r²SCAN-D4//ωB97X-D3(BJ) gives the gas-phase ion-pair dissociation e⁻ + CH2 → CH⁺ + H⁻ + e⁻ (remark: not checked against measurements) an E_th (thermochemical, 0 K) of 14.96 eV.
ωB97M-V//ωB97X-D3(BJ) predicts that electron-impact cracking of IrOF4 gas to IrOF3⁺ + F + 2e⁻ (remark: not checked against measurements) has an E_th (thermochemical, 0 K) of 13.97 eV.
ωB97M-V//ωB97X-D3(BJ) gives the gas-phase dissociative electron attachment e⁻ + TaCl(OH) → Ta(OH)⁻ + Cl (remark: not checked against measurements; a ground state's spin is unsure) an E_th (thermochemical, 0 K) of 4.58 eV.
PBE0-D3(BJ)//ωB97X-D3(BJ) gives dissociative electron attachment to gas-phase WF3(NH2) yielding F⁻ and WF2(NH2) (remark: not checked against measurements; a ground state's spin is unsure) an E_th (thermochemical, 0 K) of 1.84 eV.
r²SCAN-D4//ωB97X-D3(BJ) gives the gas-phase dissociative ionization e⁻ + HfCpBr → HfBr⁺ + Cp + 2 e⁻ (remark: not checked against measurements; a ground state's spin is unsure) an E_th (thermochemical, 0 K) of 11.52 eV.
PBE0-D3(BJ)//ωB97X-D3(BJ) predicts that the gas-phase dissociative electron attachment e⁻ + HfF3(OH) → HfF3 + OH⁻ (remark: not checked against measurements) has an E_th (thermochemical, 0 K) of 4.04 eV.
r²SCAN-D4//ωB97X-D3(BJ) gives the gas-phase dissociative ionization e⁻ + MoCp2Me → MoCp2 + CH3⁺ + 2 e⁻ (remark: not checked against measurements) an E_th (thermochemical, 0 K) of 11.82 eV.
r²SCAN-D4//ωB97X-D3(BJ) predicts that the gas-phase dissociative ionization e⁻ + LaCl3(SMe2) → LaCl3 + Me2S⁺ + 2 e⁻ (remark: not checked against measurements) has an E_th (thermochemical, 0 K) of 9.44 eV.
r²SCAN-D4//ωB97X-D3(BJ) gives the gas-phase dissociative ionization e⁻ + Fe(CO)4(PH3) → Fe(CO)3(PH3)⁺ + CO + 2 e⁻ (remark: not checked against measurements; the double hybrid and the other functionals disagree; a ground state's spin is unsure) an E_th (thermochemical, 0 K) of 8.97 eV.
PBE0-D3(BJ)//ωB97X-D3(BJ) predicts that electron-impact cracking of LaCl3(AsH3) gas to LaCl2(AsH3)⁺ + Cl + 2e⁻ (remark: not checked against measurements) has an E_th (thermochemical, 0 K) of 10.74 eV.
CCSD(T)//ωB97X-D3(BJ) gives the gas-phase ion-pair formation e⁻ + ZnMe(CF3) → ZnMe⁺ + CF3⁻ + e⁻ (remark: not checked against measurements) an E_th (thermochemical, 0 K) of 8.83 eV.
CCSD(T)//ωB97X-D3(BJ) gives the gas-phase ion-pair dissociation e⁻ + SbFCl2 → SbFCl⁺ + Cl⁻ + e⁻ (remark: not checked against measurements) an E_th (thermochemical, 0 K) of 8.37 eV.
PBE0-D3(BJ)//ωB97X-D3(BJ) gives the gas-phase dissociative ionization e⁻ + RhH(chd) → RhH + chd⁺ + 2 e⁻ (chd: 1,3-cyclohexadiene) (remark: not checked against measurements) an E_th (thermochemical, 0 K) of 9.86 eV.
PBE0-D3(BJ)//ωB97X-D3(BJ) gives the F-loss channel forming AsF4⁻ in DEA to gaseous AsF5 (remark: not checked against measurements) an E_th (thermochemical, 0 K) of -0.18 eV.
r²SCAN-D4//ωB97X-D3(BJ) gives the gas-phase dissociative electron attachment e⁻ + Zr(NH2)2(NMe2)2 → Zr(NH2)2(NMe2) + NMe2⁻ (remark: not checked against measurements) an E_th (thermochemical, 0 K) of 3.06 eV.
B2GP-PLYP-D3(BJ)//ωB97X-D3(BJ) gives dissociative electron capture by P(NH2) in the gas phase to form P⁻ and NH2 (remark: not checked against measurements; a ground state's spin is unsure) an E_th (thermochemical, 0 K) of 2.41 eV.